Simulation summary

## Ca<sub>2</sub>ScPt<sub>4</sub>Ga<sub>3</sub> (space group P-4m2)
r²SCAN results
width of the photon-energy range with hyperbolic dispersion: 0.00 eV
average interband ε₂ between 800 and 2500 nm: 43

## Nb<sub>4</sub>C<sub>2</sub>AsS (space group P-6m2)
r²SCAN results
width of the photon-energy range with hyperbolic dispersion: 0.00 eV
average interband ε₂ between 800 and 2500 nm: 46

## La3Ni2Cu9 (space group Immm)
r²SCAN results
width of the photon-energy range with hyperbolic dispersion: 0.00 eV
average interband ε₂ between 800 and 2500 nm: 43

## NiPtZnAl (space group P4mm)
r²SCAN results
width of the photon-energy range with hyperbolic dispersion: 0.00 eV
average interband ε₂ between 800 and 2500 nm: 27

## Ca2CuSb2 (space group Cmc21)
r2SCAN+rVV10 results
width of the photon-energy range with hyperbolic dispersion: 0.00 eV
average interband ε₂ between 800 and 2500 nm: 11

## Ca<sub>2</sub>ZnIn<sub>3</sub> (space group Pmm2)
r²SCAN results
width of the photon-energy range with hyperbolic dispersion: 0.41 eV
average interband ε₂ between 800 and 2500 nm: 14

## HfZrPd (space group P4/mmm)
r²SCAN results
width of the photon-energy range with hyperbolic dispersion: 0.00 eV
average interband ε₂ between 800 and 2500 nm: 32

## dyscrasite (Ag<sub>3</sub>Sb) (space group Pmm2)
r²SCAN results
width of the photon-energy range with hyperbolic dispersion: 0.00 eV
average interband ε₂ between 800 and 2500 nm: 37